Crystal & System & Method & Remark & Re character of the CBM [%] & E$_{c}$(minority spin) − E$_{c}$(majority spin) [eV] \\
\hline
2H-MoTe2 (P63/mmc) with Re on 3.12% of the Mo sites (4.1×10²⁰ cm⁻³) & bulk layered crystal, periodic array of neutral dopants, at the undoped r2SCAN+rVV10 lattice, site symmetry mm2, no spin-orbit coupling & r2SCAN on r2SCAN+rVV10 geometries & not checked against measurements; another form is close in energy, and other methods may prefer it & 3.4 & 0.002 \\